Computed values

Mo(CH<sub>2</sub>CHCHCH<sub>2</sub>)<sub>3</sub> adsorbed on the Mo(110) surface precovered with 9.1 × 10^14 O atoms/cm² (1.75 nm² cell) was studied in rev-vdW-DF2, where its shortest bond from adsorbate Mo to surface Mo equals 2.74 Å, its shortest bond from adsorbate C to surface Mo equals 2.24 Å, its shortest bond from adsorbate H to surface Mo equals 2.10 Å, its longest Mo-C bond length within the adsorbate equals 2.47 Å, its longest C-C bond length within the adsorbate equals 1.49 Å and its longest Mo-H bond length within the adsorbate equals 2.00 Å. La/V co-substituted Pca2₁ ZrO<sub>2</sub> (La on 9.38% of cation sites, V on 9.38% of cation sites) (stress-free, one quasi-random Zr26La3V3O64 cell, lowest unconstrained path found for polarization reversal in 32 formula units) was studied in PBEsol (remark: not checked against measurements; the polar phase is strongly distorted), where its switching barrier equals 19.2 meV per formula unit. Within r²SCAN, substitutional W_Ti at the coincidence-site interface of C54-structure TiSi<sub>2</sub>(001) with 3C-SiC(111) terminated by Si (substituting on the most compressed Ti site, one solute atom per 0.59 nm², matched at 3:7 surface cells, rotated by 10.7°, SiC strained by 1.6% and 1%, with a the shortest axis and c the longest) (remark: not checked against measurements; an idealized interface, with no sites tried inside the SiC) is found to have a segregation energy from a substitutional site in bulk TiSi2 (negative if bound) of 0.33 eV. Within DD-RSH-CAM, Ta at the Si position in HfSiO<sub>4</sub> (hafnium silicate) (I4<sub>1</sub>/amd) (remark: this method missed its lab check on levels) is found to have a zero phonon line (hole capture at charge 0) of 6.24 eV, a relaxation energy (hole capture at charge 0) of 1.36 eV, a mean phonon energy (hole capture at charge 0) of 76 meV, a lower bound on the Huang Rhys factor (hole capture at charge 0) of 17.9, a classical barrier to nonradiative capture (hole capture at charge 0) of 4.38 eV and an emission peak if radiative (hole capture at charge 0) of 4.88 eV. dissociation of adsorbed N<sub>2</sub>H<sub>4</sub> into 2 adsorbed NH<sub>2</sub> on Ru(0001) at a Cl precoverage of 5.9 nm⁻² (1.02 nm² cell) was studied in harmonic transition-state theory on r2SCAN+rVV10//rev-vdW-DF2 (remark: the same calculation in rev-vdW-DF2 missed its lab check on clean surfaces' barriers), where its log10 of the forward rate constant in s⁻¹ (200 °C) equals 7.5, its log10 of the forward rate constant in s⁻¹ (300 °C) equals 8.5, its log10 of the forward rate constant in s⁻¹ (400 °C) equals 9.2 and its log10 of the backward rate constant in s⁻¹ (300 °C, per site at unit coverages) equals -1.7. Within transition-state theory with Eckart tunneling on CCSD(T)//ωB97X-D3(BJ), the ligand-exchange pathway from WH<sub>2</sub>Br<sub>3</sub> + AlH<sub>3</sub> to WH<sub>3</sub>Br<sub>2</sub> + AlH<sub>2</sub>Br in the gas phase (remark: not checked against measurements; in ωB97M-V at 300 °C it's limited by collisions, so only an upper bound; overstated, as the saddle lies below the reactants; the pair may be trapped as a complex; strong spin-orbit coupling is left out; its basis overbinds saddles with such heavy atoms, so the barrier is probably too low) is found to have a log10 of the rate constant in cm³ molecule⁻¹ s⁻¹ (100 °C, high-pressure limit) of -9.4, a log10 of the rate constant in cm³ molecule⁻¹ s⁻¹ (200 °C, high-pressure limit) of -9.3, a log10 of the rate constant in cm³ molecule⁻¹ s⁻¹ (300 °C, high-pressure limit) of -9.3 and a log10 of the rate constant in cm³ molecule⁻¹ s⁻¹ (400 °C, high-pressure limit) of -9.3. Within rev-vdW-DF2, the decomposition of SiH<sub>3</sub>Cl* to SiH<sub>2</sub>Cl* + H* over silicon-terminated tetragonal WSi<sub>2</sub>(112) with preadsorbed bromine (6.4 atoms/nm²) (1.24 nm² cell) (remark: this method missed its lab check on clean surfaces' barriers; the surface itself rearranges; the layer has a lower arrangement that the search missed; the layer rearranges into a higher form than its reference, and a lower one may exist) is found to have an activation barrier from the adsorbed reactant of 1.23 eV. A Mg atom (bonded to 10 C, and to O of the surface) of intact adsorbed MgCp2 on OH- and NH-covered beta-phase Si<sub>3</sub>N<sub>4</sub>(0001) (6.0 and 6.0 per nm², respectively) (coverage 0.67 per nm²) was studied in HSE06 ΔSCF on r2SCAN+rVV10 geometries (remark: its lab check passed, but had no case like this; the surface is metastable, as it has a lower form; its calibration, in a metal, may not carry over), where its core-level Mg 2p3/2 binding energy (from the vacuum level of the adsorbate-free surface, calibrated to one measured line) equals 56.44 eV. The band of the bend of OH bonded to Si (mixed with the Si-O stretch of OH bonded to Si; motion of the slab's own bonds; 3 modes per cell) at the reacting site before the step O-H* + Hf(OMe)4 → O-Hf(OMe)3* + MeOH on α-cristobalite SiO2(101) with 4.9 single silanols per nm² (1.6 nm² cell) was studied in PBEsol (remark: not checked against measurements; rough, from few k-points), where its infrared intensity (per cell, summed over both in-plane directions) equals 330 km/mol. Within HSE06 ΔSCF on r2SCAN+rVV10 geometries, a C atom (bonded to 3 H and C; C-C 1.48 Å) of intact adsorbed acetylacetone (enol) on hydroxylated m-HfO<sub>2</sub>(-111) termination (per nm²: 2.3 terminal OH, 2.3 μ-OH, 2.3 H<sub>2</sub>O) (coverage 0.76 per nm²) (remark: not checked against measurements; at best metastable, as a reacted form is lower) is found to have a core-level C 1s binding-energy shift (relative to C bonded to 3 H and C in gaseous Hacac, 1.49 Å from its heavy neighbour) of 0.29 eV. Within HSE06, interstitial hydrogen in amorphous indium gallium tin oxide (In:Ga:Sn = 1:1:1) (mean over sites) (remark: a learned potential made the glass; not checked against measurements; in r2SCAN it would probably ionise first at some sites; a larger cell would probably lower r2SCAN's barrier at some sites) is found to have a lowest single-hop barrier (charge -1, from H on metal to a hydroxyl) of 1.02 eV. Within LAK on r2SCAN geometries, an O atom (bonded to 3 In and 1 Ga; 2.95 Å from the defect) at interstitial H (charge -1; as H on metal; nearest metals In at 1.8 Å, Ga at 2.5 Å, Zn at 2.7 Å, In at 3.0 Å and Ga at 3.1 Å) in In-Ga-Zn oxide (amorphous, 3:2:1 metal atomic ratio) (remark: such values missed their lab check; a learned potential made the glass; usually not the lowest form at this charge) is found to have a quadrupole coupling C_Q of ¹⁷O of 1.89 MHz. Within PBEsol + non-self-consistent spin-orbit coupling on rescaled r2SCAN geometries, a free-standing 0.68 nm thick (112) film of NbAs (I41md) (6 atomic layers, unlike faces with the top one Nb-terminated, with 3.2 N atoms/nm² adsorbed in an ordered layer on the top face, 300 K, current along [1-10]) (remark: not checked against measurements; functionals differ widely on its moments) is found to have a ballistic conductance per width (Fermi level shifted by -0.2 eV) of 1.21 G₀/nm, a ballistic conductance per width (Fermi level shifted by -0.1 eV) of 1.29 G₀/nm, a ballistic conductance per width (Fermi level shifted by +0.1 eV) of 1.68 G₀/nm and a ballistic conductance per width (Fermi level shifted by +0.2 eV) of 1.89 G₀/nm. Within rev-vdW-DF2, an ordered monolayer of the phosphonic acid C11H23O3P (R-PO(OH)2 → RPO3H* + ½ H2, R = undec-10-enyl) on clean Cu(100) (4.51 molecules per nm², 2 per cell) is found to have a number of gauche bonds in the tails of 0 per cell, a mean number of bonds to the surface of 2.5 per molecule and a mean bond length from the molecule's O to the surface's Cu of 2.06 Å. Within HSE06 ΔSCF, an As atom (bonded to 1 H at 1.52 Å, 1 Ga at 2.45 Å and 2 In at 2.60 to 2.61 Å; bonded to the added H; 9.4 Å into the In0.5Ga0.5As from the other interface) at As on Ga's site with added H (charge +1; 8.8 Å into the In0.5Ga0.5As from the interface) in a stack of Al<sub>2</sub>O<sub>3</sub>-covered, arsenic-terminated In<sub>0.5</sub>Ga<sub>0.5</sub>As(001) (remark: atoms' shifts narrowly missed their lab check; one small model of the interface; the alloy is an ordered stand-in) is found to have a core-level As 3d binding-energy shift (relative to the same atom without the defect) of 0.07 eV. an As dangling bond backed by two Ga and one As, near the Al<sub>2</sub>O<sub>3</sub>/As-terminated GaAs(001) interface (1.2 Å into the GaAs from interface 1, the upper As-terminated (001) face of GaAs against Al2O3, total charge 0, reaction: As• + HF → As-F + H) was studied in HSE06 (remark: one path at one site in one model; the dangling bond's spin starts on another atom; an end point may not be fully relaxed; not checked against measurements), where its reaction energy from separated reactants to separated products equals 1.36 eV. Within PBEsol ΔSCF on r2SCAN+rVV10 geometries, a surface Pt atom (bonded to H and 9 Pt; 0.1 Å above the adsorbate-free surface's top heavy atom; one of 3 alike) beside the adsorbed product of the step OMe* → H2C=O* + H* (earlier: OMe is adsorbed alone) on bare Pt(111) (coverage 0.94 per nm²) (remark: the program warned about the relaxation's electronic state; the product may have lower forms) is found to have a core-level Pt 4f7/2 binding energy (from the Fermi level, calibrated to one measured line) of 70.87 eV and a core-level Pt 4f7/2 binding-energy shift (relative to the substrate's own line) of -0.19 eV. F diffusion along the coincidence interface of Ir(111) with Ti-terminated TiN(111) (matched at 16:13 surface cells, rotated by 13.9°, TiN strained by 0.8% and 0.8%) was studied in RPBE (remark: the same calculation in r2SCAN missed its lab check; an idealized interface; metastable, as the host can rebuild around the defect), where its energy of the pair of substitutional F and a vacancy on Ir sites above the most stable state of F there equals 0.51 eV. Within PBEsol on r2SCAN geometries, vacancy-mediated Hf diffusion in RuSi (ruthenium monosilicide) (Pm-3m) (on Si's site, paired with a vacancy of Si, rich limits set by the pure elements or spontaneous vacancies, ignoring other compounds) (remark: the same calculation in r2SCAN missed its lab check; diffusion in real samples may be far faster) is found to have an activation energy of diffusion with equilibrium vacancies (Ru-rich) of 3.70 eV and an activation energy of diffusion with equilibrium vacancies (Si-rich) of 4.62 eV. A Ti atom (bonded to 4 N at 2.07 to 2.15 Å and 1 O at 2.14 Å; bonded to the added N; in the electrode's outer plane that the polarization points towards) at interstitial N (1.4 Å outside the electrode's outer plane that the polarization points towards) in a stack of orthorhombic-phase Hf<sub>0.5</sub>Zr<sub>0.5</sub>O<sub>2</sub> with TiN(111) top and bottom electrodes was studied in PBEsol ΔSCF on r2SCAN geometries (remark: atoms' shifts narrowly missed their lab check; one small model of the interface; the stack's own moments are left out), where its core-level Ti 2p3/2 binding energy (from the Fermi level, calibrated to one measured line) equals 455.22 eV, its core-level Ti 2p binding-energy shift (relative to the mean line inside the electrode without the defect) equals -0.34 eV, its initial-state part of the Ti 2p shift (relative to the mean line inside the electrode without the defect) equals -0.42 eV and its final-state (screening) part of the Ti 2p shift (relative to the mean line inside the electrode without the defect) equals 0.08 eV. Within r²SCAN, a Si dangling bond (backed by two Si and one Ge) near the interface of SiO2 on Si0.75Ge0.25(110) strained to Si (0.8 Å into the Si0.75Ge0.25 from interface 2, total charge +1, reaction: Si-H → bare Si + H in a nearby bond) (remark: one path at one site in one model; the same calculation in HSE06 missed its lab check) is found to have an energy of the transition state relative to the neutral passivated site alone and a hole at the valence edge of Si0.75Ge0.25 of 2.55 eV. Within HSE06 (partly with r2SCAN force constants) + T-matrix and Boltzmann transport, Nb on Ge's site in diamond-cubic Ge (Fd-3m) (charge +1, Nb relaxed off the site, like an interstitial beside a vacancy, no free-carrier scattering, 1e20 defects/cm³) (remark: the same calculation in r2SCAN missed its lab check on dopants that give free carriers; rough, as its electronic state depends on the k-points; the force constants are rough) is found to have a mean phonon-defect scattering rate from the mass change alone (0.5 THz) of 0.00083 ns⁻¹, a mean phonon-defect scattering rate from the mass change alone (1 THz) of 0.016 ns⁻¹, a mean phonon-defect scattering rate from the mass change alone (1.5 THz) of 0.12 ns⁻¹, a mean phonon-defect scattering rate from the mass change alone (2 THz) of 1.1 ns⁻¹, a mean phonon-defect scattering rate from the mass change alone (3 THz) of 2.2 ns⁻¹ and a mean phonon-defect scattering rate from the mass change alone (4 THz) of 1.0 ns⁻¹. interstitial oxygen in amorphous indium gallium zinc oxide (In:Ga:Zn = 2:1:2) (at a site where it rests at charge 0 as a peroxide ion, with O bonded to Ga at 1.97 Å, In at 2.24 Å, and O bonded to Zn at 1.98 Å, Zn at 2.00 Å, Zn at 2.43 Å, Fermi level at the conduction band minimum, against ½O2) was studied in HISS (remark: a learned potential made the glass; not checked against measurements, and a related check on crystals missed; one site in one model; a lower form exists), where its formation energy (charge -2) equals -1.77 eV. Within HSE06 on r2SCAN geometries, an O atom (bonded to 3 Ga; 3.41 Å from the defect) at an O vacancy (charge +2; the missing O was bonded to 3 Ga; nearest metals Ga at 2.4 Å, Ga at 2.5 Å, Ga at 2.7 Å, Ga at 3.1 Å and Ga at 3.7 Å) in amorphous Ga2O3 (remark: such values missed their lab check; a learned potential made the glass; includes a lasting rearrangement of the glass) is found to have a quadrupole coupling C_Q of ¹⁷O of -5.12 MHz.